* amorphous InGaZnO4 (cooled at 3 K/ps), O atom (neighbours Ga at 1.83 Å (which has 4 O), In at 2.05 Å (5 O), In at 2.23 Å (6 O)), defect-free, quenched sample 5: r2SCAN meta-GGA (remark: not checked against measurements; a learned potential made the glass) initial-state O 1s core-level binding energy shift relative to the O average in the defect-free film -0.28 eV